crystal; symmetry; system; theory; remark; result
amorphous oxide of In and Ga in the atomic ratio 2:1; -; O atom (neighbours Ga at 1.90 Å (which has 5 O), In at 2.13 Å (5 O), In at 2.23 Å (6 O), In at 2.52 Å (7 O)), pristine, quenched model 7, 1 eV broadening, energies calibrated against the measured ZnO peak; r2SCAN with half a core hole; "such values missed their lab check; a learned potential made the glass"; "leading-edge position of the O K-edge XAS at σ_abs = 0.25 Mb 531.51 eV; normalized first moment of the O K-edge XAS spectrum over 528–548 eV 538.72 eV; X-ray absorption peak energy E_p (O K edge, 1st of 3 peaks) 533.2 eV; O K-edge NEXAFS peak energy (2nd peak out of 3) 537.9 eV; O K-edge XANES peak position (peak 3 of 3) 545.9 eV"
hexagonal 4H-SiC(112̄0), initially bare, with Br adsorbed at 3.7 per nm²; -; removal of one surface atom as SiBr(g), 1.07 nm² surface cell; HSE06//r2SCAN+rVV10; "not checked against measurements; an upper bound"; energy of removal at the most favourable site found, using surface ligands where any are needed 4.83 eV
amorphous In-Ga-Zn oxide (In:Ga:Zn = 1:3:2); -; "O atom (bonded to 1 In and 2 Ga; 3.02 Å from the defect) at an O vacancy (charge 0; the missing O was bonded to 2 In and 2 Zn; nearest metals Zn at 1.4 Å, In at 1.8 Å, Zn at 2.3 Å, In at 3.1 Å and Zn at 3.2 Å)"; LAK on r2SCAN geometries; "such values missed their lab check; a learned potential made the glass"; C_Q(¹⁷O) 5.38 MHz
AlSc; Pm3̄m, no. 221; vacancy-mediated cobalt diffusion, occupying the Sc lattice site, associated with a missing Sc atom; DFT-r2SCAN; "not checked against measurements; the whole cell distorts, so it may depend on the cell's size; activation energies built on it missed their lab check"; "E_m (3D) 1.43 eV; highest saddle-point energy for solute jumps, relative to the most stable solute–vacancy pair 1.43 eV"
amorphous SiO₂ surface with an F coverage of 4.1 nm⁻²; -; ligand transfer F* + B(CH3)3 → CH3* + BF(CH3)2, which hands CH3 to a top Si atom (originally bonded to 3 O and 1 F), 1.45 nm² surface cell; transition-state theory on ωB97M-V//r2SCAN+rVV10 with a CCSD(T) cluster correction; "r2SCAN+rVV10 missed its lab check on barriers; one patch of a glass that a learned potential made; the surface is metastable, as it has a lower form"; "log10 r (r in s⁻¹ per free site) from the gas phase at 1 Torr, 150 °C -21.3; log10 r (r in s⁻¹ per free site) from the gas phase at 1 Torr, 250 °C -17.2; log10 r (r in s⁻¹ per free site) from the gas phase at 1 Torr, 350 °C -14.5; log10 of the unimolecular rate constant in s⁻¹ at 150 °C, adsorbed state to transition state -14.6; log10 of the unimolecular rate constant in s⁻¹ at 250 °C, adsorbed state to transition state -9.6; log10 of the unimolecular rate constant in s⁻¹ at 350 °C, adsorbed state to transition state -6.3"
ferroelectric orthorhombic hafnium(IV) oxide; -; In_Hf, total magnetic moment 1 μB for q = 0 and 0 μB for q = -1; HISS; the same atoms are lower as another defect; "mass-weighted lattice relaxation ΔQ between the 0 and -1 charge states 3.56 amu^½ Å; largest atomic displacement between the 0 and -1 charge states 0.17 angstrom"
wurtzite GaN; P63mc; Be on Ga's site next to Zn on Ga's site, net spin 1 μB at charge +1 and 0 μB at charge 0; DFT-HSE06; one charge is never the lowest (negative U); "(+/0) donor level above the valence band 0.61 eV; (+/0) donor level below the conduction band 2.60 eV"
SiO₂ layer on the 4H-SiC(11̄00) surface; -; "Si atom (bonded to 4 O at 1.60 to 1.64 Å; 4.8 Å from the defect's centre; 4.0 Å into the amorphous SiO2 from the other interface) at interstitial C (charge 0; 5.7 Å into the amorphous SiO2 from the interface) in a stack"; HSE06 ΔSCF; "atoms' shifts narrowly missed their lab check; one small model of the interface; the frozen core made Si's shifts 12% too large in test molecules"; defect-induced shift in the Si 2p binding energy of the same atom -0.07 eV
Rh(cyclo[C(CH2)CHCHCHCH]) adsorbed on Rh(100); -; -; optB88-vdW//rev-vdW-DF2; "the same calculation in rev-vdW-DF2 missed its lab check; an adsorbate's ring lies on the surface, and has nearly left its metal"; formation energy with Rh(s), CH₄(g) and H₂(g) as reference states 4.71 eV
amorphous oxide of Ga and Zn in the atomic ratio 1:5; -; "O atom (bonded to 4 Zn; 2.70 Å from the defect) at an O vacancy holding one H (charge -1; as H on metal; the missing O was bonded to 4 Zn; nearest metals Zn at 1.6 Å, Zn at 1.8 Å, Zn at 1.8 Å, Zn at 2.5 Å and Zn at 3.4 Å)"; DFT-r2SCAN; "such values missed their lab check; a learned potential made the glass; metals trap two of the electrons, and in HSE06 such forms are almost never as stable as charge +1"; "C_Q(¹⁷O) 1.76 MHz; quadrupolar asymmetry parameter η_Q 0.75"
amorphous In-Ga-Zn-O (In:Ga:Zn = 4:1:1); -; "O atom (bonded to 4 In; 3.93 Å from the defect) at an O vacancy holding two H (charge 0; as two H on metals; the missing O was bonded to 3 In and 1 Zn; nearest metals In at 2.2 Å, Zn at 2.2 Å, In at 2.3 Å, In at 2.5 Å and Ga at 3.2 Å)"; DFT-r2SCAN; "such values missed their lab check; a learned potential made the glass"; "C_Q(¹⁷O) 2.22 MHz; quadrupolar asymmetry parameter η_Q 0.58"
adsorbate-free rutile SnO₂(110); -; etch step Br2(g) → Br (on 1 O) + Br (on 1 Sn) (Br2 breaking its Br-Br bond), 1.29 nm² surface cell; HSE06-D3(BJ)//r2SCAN+rVV10; "not checked against measurements; may be too low, as electrons may enter the slab's coarsely sampled conduction band; sensitive to the slab's thickness"; "barrier height ΔE‡ above the adsorbed pre-reaction complex 0.31 eV; E(TS) − E(separated reactants) -0.73 eV; backward activation energy E_a,b 0.59 eV"